Simulation summary

r2SCAN shifted to the HSE06 gap predicts that SrMoO3(SeO3) [P-1] has a static refractive index n(0) of 2.03, an optical permittivity ε_opt of 4.10, an optical constant n at 589 nm of 2.09, a double refraction at long wavelengths of 0.128, an optical anisotropy Δn (589 nm) of 0.154 and an Abbe number (ν_d) of 22.
r2SCAN+U shifted to the HSE06 gap predicts that MgFeTiO4 [P41] has a static refractive index n(0) of 2.07, an optical permittivity ε_opt of 4.30, an optical constant n at 589 nm of 2.15, a double refraction at long wavelengths of 0.001, an optical anisotropy Δn (589 nm) of 0.003 and an Abbe number (ν_d) of 17.
r2SCAN+rVV10 shifted to the HSE06 gap gives MgIn2Br3Cl [Immm] a static refractive index n(0) of 2.13, an optical permittivity ε_opt of 4.55, an optical constant n at 589 nm of 2.24, a double refraction at long wavelengths of 0.041, an optical anisotropy Δn (589 nm) of 0.039 and an Abbe number (ν_d) of 13.
r2SCAN shifted to the HSE06 gap gives Ba2SiO4 [Pnma] a static refractive index n(0) of 1.70, an optical permittivity ε_opt of 2.88, an optical constant n at 589 nm of 1.72, a double refraction at long wavelengths of 0.006, an optical anisotropy Δn (589 nm) of 0.008 and an Abbe number (ν_d) of 50. In the lab, it shows a refractive index of 1.81 (at 589 nm, least principal value).
r2SCAN+rVV10 shifted to the HSE06 gap gives Bi2GeSe4 [R-3m] a static refractive index n(0) of 4.44, an optical permittivity ε_opt of 19.7, an optical constant n at 589 nm of 6.22, a double refraction at long wavelengths of 0.196, an optical anisotropy Δn (589 nm) of 1.111 and a direct optical absorption onset E_onset at 1 μm⁻¹ of 1.29 eV.
r2SCAN+U shifted to the HSE06 gap gives Tl2Ni2TeO6 [C2/m] a static refractive index n(0) of 2.33, an optical permittivity ε_opt of 5.43, an optical constant n at 589 nm of 2.52, a double refraction at long wavelengths of 0.162, an optical anisotropy Δn (589 nm) of 0.235 and a direct optical absorption onset E_onset at 1 μm⁻¹ of 2.45 eV.
r2SCAN shifted to the HSE06 gap gives RbGd(SO4)2 [P2/c] a static refractive index n(0) of 1.57, an optical permittivity ε_opt of 2.47, an optical constant n at 589 nm of 1.58, a double refraction at long wavelengths of 0.036, an optical anisotropy Δn (589 nm) of 0.037 and an Abbe number (ν_d) of 96.
r2SCAN+rVV10 shifted to the HSE06 gap predicts that C2H4O2N2 [P21/c] has a static refractive index n(0) of 1.70, an optical permittivity ε_opt of 2.88, an optical constant n at 589 nm of 1.73, a double refraction at long wavelengths of 0.445, an optical anisotropy Δn (589 nm) of 0.490 and an Abbe number (ν_d) of 29.